First-principles data

When a defect pair of a substitutional carbon impurity at the oxygen site and a missing oxygen atom in beta-gallia (space group C2/m, no. 12) (first O site 4-coordinate by Ga, mean 2.01 Å, second O site 3-coordinate by Ga, mean 1.87 Å, spin-only moments 1 μB (charge +3) and 0 μB (charge +2)) is calculated with DD-r2SCAN (remark: one charge is never the lowest (negative U); the pair isn't bound at some charges; the host also self-traps holes; from an extrapolated curve; such barriers missed their lab check, and real ones can be far lower), the height of the crossing point above the initial-state minimum in the configuration coordinate diagram, hole capture at q = +2 is 0.10 eV.

We ran HSE06 on a defect pair of a substitutional phosphorus impurity at the silicon site and interstitial oxygen in low quartz (silicon dioxide) (spin state with total moment 1 μB for defect charge 0 and 0 μB for defect charge -1, metastable form of the defect at charge 0) (remark: from an extrapolated curve; such barriers missed their lab check, and real ones can be far lower) and found that its height of the crossing point above the initial-state minimum in the configuration coordinate diagram, hole capture at q = -1 is 0.21 eV.

We ran HSE06 on a defect pair of an interstitial fluorine atom and an interstitial hydrogen atom in wurtzite gallium(III) nitride (space group P63mc, no. 186) (spin state with total moment 1 μB for defect charge +1 and 0 μB for defect charge 0, metastable form of the defect at charge 0) (remark: the same atoms are lower as another defect; such barriers missed their lab check, and real ones can be far lower) and found that its ΔEb for electron capture, q = +1 (classical, from potential energy curves along the configuration coordinate) is 0.39 eV.

We ran HISS on a defect pair of substitutional aluminum and substitutional aluminum in diamond-cubic germanium (μ_tot(q = -1) = 1 μB, μ_tot(q = -2) = 0 μB) (remark: the pair isn't bound at some charges; from an extrapolated curve; such barriers missed their lab check, and real ones can be far lower) and found that its height of the crossing point above the initial-state minimum in the configuration coordinate diagram, hole capture at q = -2 is 0.21 eV.

We ran r²SCAN on Zr on Ga's site in zinc-blende GaP (space group F-43m) (net spin 1 μB at charge 0 and 2 μB at charge -1) (remark: such barriers missed their lab check, and real ones can be far lower) and found that its ΔEb for electron capture, q = 0 (classical, from potential energy curves along the configuration coordinate) is 0.11 eV and its activation barrier for capture of an electron at charge 0, Marcus model is 0.10 eV.

We ran DD-r2SCAN on the oxygen–vacancy pair in cubic diamond (carbon) (μ_tot(q = -1) = 3 μB, μ_tot(q = -2) = 2 μB) (remark: the spin is unsure; a lower electronic state was found; from an extrapolated curve; such barriers missed their lab check, and real ones can be far lower) and found that its ΔEb for electron capture, q = -1 (classical, from potential energy curves along the configuration coordinate) is 0.05 eV.

We ran HISS on Ga on Si's site next to Sn on Si's site in diamond cubic Si (space group Fd-3m) (net spin 0 μB at charge +1 and 1 μB at charge 0) (remark: one charge would lose its carrier to a band; such barriers missed their lab check, and real ones can be far lower) and found that its height of the crossing point above the initial-state minimum in the configuration coordinate diagram, hole capture at q = 0 is 0.08 eV and its Marcus activation energy for hole capture by the defect in charge state 0 is 0.08 eV.

We ran r²SCAN on N on O's site next to N on O's site in monoclinic HfO2 (space group P21/c) (on the O site with 4 Hf neighbours at a mean 2.20 Å and the O site with 4 Hf neighbours at a mean 2.20 Å, net spin 0 μB at charge 0 and 1 μB at charge -1, in a metastable form at charge 0) (remark: one charge is never the lowest (negative U); a lower electronic state was found; the carrier changes its orbital on the way; the host also self-traps holes; such barriers missed their lab check, and real ones can be far lower) and found that its height of the crossing point above the initial-state minimum in the configuration coordinate diagram, hole capture at q = -1 is 0.00 eV and its Marcus activation energy for hole capture by the defect in charge state -1 is 0.04 eV.

We ran HSE06 on B on Si's site next to O on N's site in beta-Si3N4 (space group P63/m) (on the N site with 3 Si neighbours at a mean 1.74 Å, net spin 1 μB at charge -1 and 0 μB at charge -2, in a metastable form at charge -2) (remark: one charge is never the lowest (negative U); the pair isn't bound at some charges; from an extrapolated curve; such barriers missed their lab check, and real ones can be far lower) and found that its height of the crossing point above the initial-state minimum in the configuration coordinate diagram, hole capture at q = -2 is 2.25 eV.

We ran r²SCAN on a defect pair of a gallium-on-arsenic antisite and an interstitial hydrogen atom in cubic gallium(III) arsenide (μ_tot(q = +1) = 0 μB, μ_tot(q = 0) = 1 μB) (remark: the spin is unsure; such barriers missed their lab check, and real ones can be far lower) and found that its ΔEb for electron capture, q = +1 (classical, from potential energy curves along the configuration coordinate) is 0.59 eV, its height of the crossing point above the initial-state minimum in the configuration coordinate diagram, hole capture at q = 0 is 0.01 eV and its Marcus activation energy for hole capture by the defect in charge state 0 is 0.02 eV.

When Mg on Zn's site next to interstitial F in InGaZnO4 (space group P2/m) (with its cations ordered, net spin 1 μB at charge 0 and 0 μB at charge -1) is calculated with DD-r2SCAN (remark: the same atoms are lower as another defect; the carrier changes its orbital on the way; such barriers missed their lab check, and real ones can be far lower), the ΔEb for electron capture, q = 0 (classical, from potential energy curves along the configuration coordinate) is 0.08 eV, the activation barrier for capture of an electron at charge 0, Marcus model is 0.15 eV and the Marcus activation energy for hole capture by the defect in charge state -1 is 0.00 eV.

We ran HISS on a substitutional zinc impurity at the germanium site in tetragonal germanium oxide (spin state with total moment 2 μB for defect charge 0 and 1 μB for defect charge -1, metastable form of the defect at charge 0) (remark: a lower electronic state was found; a real capture probably passes through an excited state; the carrier changes its orbital on the way; from an extrapolated curve; such barriers missed their lab check, and real ones can be far lower) and found that its ΔEb for electron capture, q = 0 (classical, from potential energy curves along the configuration coordinate) is 0.79 eV and its height of the crossing point above the initial-state minimum in the configuration coordinate diagram, hole capture at q = -1 is 0.04 eV.

We ran r²SCAN on a substitutional silver impurity at the indium site in bixbyite indium sesquioxide (space group Ia-3, no. 206) (In site surrounded by 6 O atoms averaging 2.18 Å away, m_tot(q = +1) = 1 μB, m_tot(q = 0) = 0 μB, q = 0 not in its ground-state configuration) (remark: a lower electronic state was found; from an extrapolated curve; such barriers missed their lab check, and real ones can be far lower) and found that its ΔEb for electron capture, q = +1 (classical, from potential energy curves along the configuration coordinate) is 0.01 eV.

When a substitutional silver impurity at the magnesium site in magnesia (space group Fm-3m, no. 225) (μ_tot(q = +2) = 1 μB, μ_tot(q = +1) = 2 μB) is calculated with HISS (remark: the carrier changes its orbital on the way; such barriers missed their lab check, and real ones can be far lower), the height of the crossing point above the initial-state minimum in the configuration coordinate diagram, hole capture at q = +1 is 0.08 eV and the Marcus activation energy for hole capture by the defect in charge state +1 is 0.09 eV.

When a substitutional nickel impurity at the titanium site in rutile (titania) (μ_tot(q = +1) = 1 μB, μ_tot(q = 0) = 0 μB) is calculated with HSE06 (remark: one charge is never the lowest (negative U); the spin is unsure; the same atoms are lower as another defect; depends on the cell's size; the host also self-traps holes; from an extrapolated curve; such barriers missed their lab check, and real ones can be far lower), the height of the crossing point above the initial-state minimum in the configuration coordinate diagram, hole capture at q = 0 is 0.13 eV and the Marcus activation energy for hole capture by the defect in charge state 0 is 0.11 eV.

When Cr on Zn's site in wurtzite ZnO (space group P63mc) (net spin 2 μB at charge +2 and 3 μB at charge +1) is calculated with HSE06 (remark: from an extrapolated curve; such barriers missed their lab check, and real ones can be far lower), the ΔEb for electron capture, q = +2 (classical, from potential energy curves along the configuration coordinate) is 0.01 eV, the activation barrier for capture of an electron at charge +2, Marcus model is 0.01 eV and the Marcus activation energy for hole capture by the defect in charge state +1 is 0.01 eV.